Within r2SCAN, vanadium replacing gold at the intrinsic stacking fault on the (111) plane in gold (Au) in Fm-3m, No. 225 (remark: an electronic state is unsure) is found to have a magnetic moment of V at the site nearest the fault plane of 2.52 μ_B and a μ(V) far from the fault of 2.53 μ_B.
Within r2SCAN, V on Ru's site at the top of the slip by [001] on (110) in RuAl in Pm-3m (remark: this method probably overstates the magnetism) is found to have a magnetic moment of V at the site nearest the fault plane of 1.93 μ_B and a μ(V) far from the fault of 0.06 μ_B.
Within r2SCAN, V on Rh's site at the antiphase boundary on (110) in RhAl in Pm-3m (with a shift of 1/2[1-11], after sliding sideways from the ideal structure) is found to have a magnetic moment of V at the site nearest the fault plane of 2.35 μ_B and a μ(V) far from the fault of 2.22 μ_B.
Vanadium on a germanium site at a coherent twin boundary (CTB) on (111) in germanium (Ge) in Fd-3m, No. 227 (net charge +1 e) was studied in r²SCAN (VASP) (remark: the charge may not stay on the guest), where its magnetic moment of V at the site nearest the fault plane equals 2.05 μ_B and its μ(V) far from the fault equals 2.02 μ_B.
Within r2SCAN, vanadium on a titanium site at an I2-type (0001) stacking fault in titanium (Ti) in P6_3/mmc, No. 194 (remark: an electronic state is unsure; this method probably overstates the magnetism) is found to have a magnetic moment of V at the site nearest the fault plane of 1.84 μ_B and a μ(V) far from the fault of 1.76 μ_B.